First-principles data

Q: What does PBEsol on HSE06 geometries give for interstitial Ir in wurtzite GaN (P63mc) (charge +2, spin 1/2, about Cs symmetry, nucleus: Ga with 3 N at 1.86 to 2.08 Å and 1 Ir at 2.33 Å, 2.33 Å from the atom with the most spin, mean of 2 alike) (remark: this charge is never the stable one; the isotropic part lacks core polarization)?
A: The isotropic ⁶⁹Ga hyperfine coupling a is -9.83 MHz and the axial ⁶⁹Ga hyperfine coupling b (A∥ = a + 2b) is 2.54 MHz.

Q: What does DFT-r2SCAN give for a Zn atom (bonded to 5 O; to 4 O without the defect; 3.86 Å from the defect) at an O vacancy holding two H (charge 0; as two H on metals; the missing O was bonded to 2 In and 1 Zn; nearest metals Zn at 1.8 Å, In at 1.9 Å, In at 2.4 Å, In at 3.1 Å and Zn at 3.6 Å) in indium zinc oxide (amorphous, 1 In per 2 Zn) (remark: not checked against measurements; a learned potential made the glass; with the core hole its sign may differ)?
A: The initial-state Zn 1s binding-energy shift (relative to its element's mean in the defect-free film) is -0.31 eV and the initial-state Zn 1s binding-energy shift (relative to the same atom without the defect) is -0.41 eV.

Q: What does rev-vdW-DF2//r²SCAN+rVV10 give for the etch step CH3F(g) → CH3 (on 1 O) + F (on 1 Hf), with the surface's O-Hf formed, and Hf-O parted (CH3F breaking its C-F bond) on bare amorphous HfO2 (1.19 nm² cell) (remark: not checked against measurements; one patch of a glass that a learned potential made)?
A: The activation barrier (from the adsorbed state) is 1.02 eV, the transition-state energy (relative to the separated reactants) is 0.13 eV and the reverse barrier is 1.85 eV.

Task: estimate the PBEsol ΔSCF on r²SCAN geometries result for the Al(B)-C(N) complex in h-boron nitride (P6₃/mmc, No. 194) (at the measured lattice, charge +1, atom: Al with 3 N at 1.78 to 1.98 Å and 1 C at 1.91 Å, part of the defect) (remark: such values missed their lab check, which had only other elements; less sure, as charge may have moved towards the hole).
Answer: core-level Al 2p binding-energy shift (relative to Al on B's site at charge 0) 1.27 eV

Q: What does r²SCAN with HSE06 band edges give for Pd on Zn's site in zinc-blende ZnS (F-43m)?
A: The highest stable charge is 1 e and the lowest stable charge is -2 e.

Task: estimate the LAK on r²SCAN geometries result for a Zn atom (bonded to 4 O; 3.95 Å from the defect) at an O vacancy with one H 4.3 Å away (charge +1; as H on metal; the missing O was bonded to 2 In and 1 Ga; the metals nearest to the vacant site are Ga at 1.9 Å, In at 2.4 Å, In at 2.9 Å, Zn at 3.3 Å and Zn at 4.0 Å) in amorphous InGaZnO4 of low density (4.75 g/cm³) (remark: such values missed their lab check; a learned potential made the glass).
Answer: quadrupole coupling C_Q of ⁶⁷Zn 18.5 MHz

Task: estimate the rev-vdW-DF2 + harmonic transition-state theory result for outward diffusive transport of F at the mixed Si–Ti termination of Ti₅Si₃(0001) (initial state: most stable site 2.15–4.3 Å deep, final state: most stable subsurface site down to 2.15 Å, moving atom: the most weakly adsorbed of 2 F per cell (4.2 nm⁻²), others remain adsorbed) (remark: not checked against measurements).
Answer: log10 of the rate constant in s⁻¹ (200 °C) -11.0, log10 of the rate constant in s⁻¹ (300 °C) -6.9 and log10 of the rate constant in s⁻¹ (400 °C) -4.0

Task: estimate the DD-RSH-CAM result for a Taᵢ center in Ga₃AlP₄ (P4̄3m, No. 215) (ordered alloy) (remark: a lower state may be missing; a further charge may be stable; this method missed its lab check).
Answer: lowest stable charge -1 e